Computed values

| Formula | Symmetry | System | Theory | Remark | Result |
|---|---|---|---|---|---|
| ferroelectric SBT | - | Ga_Sr defect | DD-RSH-CAM | this method missed its lab check | (+1/−1) level relative to the valence band maximum 3.51 eV; (+1/−1) level's depth below the conduction band minimum 0.92 eV |
| reaction Ti(CH3)(NH2)Cp2* + H* → Ti(NH2)Cp2* + CH4* on N/Ti-terminated TiN(100) | - | - | optB88-vdW//rev-vdW-DF2 | the same calculation in rev-vdW-DF2 missed its lab check | activation energy relative to the separately adsorbed reactants 1.00 eV |
| HfB2 (hafnium diboride) | P6/mmm, No. 191 | F_i defect, most stable position, F coordination: 3 Hf + 8 B, F source: F2(g) | PBEsol on rescaled r2SCAN geometries | not checked against measurements | dissolution energy neglecting zero-point vibrations 3.30 eV; energy of solution corrected for zero-point vibrations using r2SCAN frequencies 3.36 eV |
| t-Hf0.5Zr0.5O2 (101) slab in vacuum (P42/nmc, 5 cation layers) | - | hkl referred to a 3.6×3.6×5.2 Å cell, Hf/Zr alternating planes, each face with 1 × (2 N for 3 O) per 45 Å² | LDA on r2SCAN+rVV10 geometries | not checked against measurements; the bare film is only metastable; it may have no barrier to the lower form; only metastable | E_sub per 2 N replacing 3 O (bare film reference, NH3 source, H2O by-product, negative if favorable) 5.014 eV |
| (101) surface of α-cristobalite SiO2 with a single-silanol density of 4.9 nm⁻² | - | C atom (in C6H16HfN2O; bonded to 3 H and C; one of 2 alike) of the adsorbed product of the step O-Hf(NEtMe)3* + O → O-HfO(NEtMe)2* + NEtMe (earlier: Hf(NEtMe)4 binds at O-H and loses NEtMe as HNEtMe), at a coverage of 0.61/nm² | HSE06 ΔSCF on r2SCAN+rVV10 geometries | not checked against measurements; the product may have lower forms | C 1s CLS (ref.: C bonded to 3 H and 1 C in gaseous Hf(NMeEt)4) 0.18 eV |
| 3C-SiC | F-43m | C on Si's site next to C on Si's site, 3C polytype, charge +1, spin 1/2, about Cs symmetry, nucleus: Si with 4 C at 1.87 to 1.90 Å, 1.9 Å from the atom with the most spin, mean of 2 alike | r2SCAN on HSE06 geometries | - | local spin population from Voronoi analysis 0.004 electrons |
| bare Mo(110) surface | - | band of the umbrella of CH3 bonded to C (mixed with the C-C stretch of CH2 bonded to C and Ru; scissor of CH2 bonded to C and Ru; the lower in wavenumber of 2 such; one mode per cell) at the reacting site after the step Ru(dmbd)(CO)3 → Ru(dmbd)(CO)2* + CO* (dmbd = 2,3-dimethylbutadiene), cell area 1.1 nm² | r2SCAN+rVV10 | not checked against measurements; the product may have lower forms | out-of-plane IR intensity per cell 0.0 km/mol |
| baddeleyite-type hafnium dioxide | - | Va_O–N_O center, 4-fold Hf-coordinated O site (mean distance 2.20 Å) and 3-fold Hf-coordinated O site (mean distance 2.08 Å), total magnetic moment 0 μB for q = +1 and 1 μB for q = 0 | DFT-HSE06 | the host also self-traps holes; such energies were too low in their lab check | photon energy of vertical emission on hole capture at charge 0, if radiative 2.86 eV; vertical absorption energy for exciting a valence band electron to the defect at charge +1 5.21 eV |